Calculated properties

| Formula | Symmetry | Case | Method | Remark | Result |
|---|---|---|---|---|---|
| PbSnSSe | R-3m | - | LDA | doubtful: it includes the strain energy of another functional's geometry | formation energy -0.52 eV per atom |
| KTiF2Br2 | P4/mmm | - | PBEsol | - | volume 22.4 Å³ per atom |
| V-Pd-Ni compound VPd2Ni | P4/mmm | constrained to the VPd2Au lattice | r²SCAN+rVV10 | - | net magnetic moment 0.77 μB per atom |
| cesium lithium vanadium oxide CsLi2VO4 | I-42m | - | MS2 | - | volume 14.6 Å³ per atom |
| Ta-Ru-Pt-Cu compound TaRuPtCu | Pmmm | - | PBEsol | - | bulk modulus 265 GPa |
| Ag-Cu-Al compound AgCuAl4 | R-3m | constrained to the RuCuAl4 lattice | r2SCAN | - | resistivity from phonons at 300 K (in the basal plane) 5.416 μΩ cm; resistivity from phonons at 300 K (along c) 5.981 μΩ cm; electron-phonon coupling constant λ 0.312; electrons' mean free path at 300 K 18.85 nm |
| AlVO4 (aluminum orthovanadate) | F-43m | (001) biaxial strain, ε = +1% | r²SCAN-L | - | volume 21.1 Å³ per atom |
| ordered AgAl0.5Ga0.5S2 | I-4 | - | PBEsol+D3(BJ) | - | static dielectric constant 8.9 |